According to DFT (LDA), the (010) surface of Ti3Cu2Al4 (C2/m) (8.5 Å film) has an electronic density of states near the Fermi level (within about 0.2 eV) of 0.840 states/eV per atom. According to DFT-r2SCAN, a neutral B vacancy (Vac(B)) (site 1 of 2) in ScV3B8 (P6/mmm, No. 191) (48 atoms per supercell, pure elements as reference) has a ΔE_f of 2.56 eV.